r2SCAN run on La₄AuO₇ (space group C2/m, #12) finished: elastic tensor component C44 = 30.7 GPa, elastic tensor component C55 = 52.6 GPa, elastic tensor component C66 = 75.8 GPa, elastic tensor component C15 = -14.2 GPa, elastic tensor component C25 = -13.7 GPa, elastic tensor component C35 = 19.8 GPa
r2SCAN+rVV10 run on As₁₀Te₃ (space group R3̄m, #166) finished: elastic tensor component C11 = 122 GPa, elastic tensor component C12 = 35.7 GPa, elastic tensor component C13 = 28.7 GPa, elastic tensor component C33 = 30.4 GPa, elastic tensor component C44 = 27.2 GPa, elastic tensor component C14 = 16.9 GPa
r2SCAN run on Sr2AgAu3Ga4 (space group P-4m2) finished: elastic tensor component C11 = 115 GPa, elastic tensor component C12 = 37.0 GPa, elastic tensor component C13 = 66.6 GPa, elastic tensor component C33 = 105 GPa, elastic tensor component C44 = 31.4 GPa, elastic tensor component C66 = 18.8 GPa
r2SCAN+rVV10 run on Sr₈Sb₅S (space group I4̄, #82) finished: elastic tensor component C11 = 76.1 GPa, elastic tensor component C12 = 18.6 GPa, elastic tensor component C13 = 15.9 GPa, elastic tensor component C33 = 65.5 GPa, elastic tensor component C44 = 11.7 GPa, elastic tensor component C66 = 18.0 GPa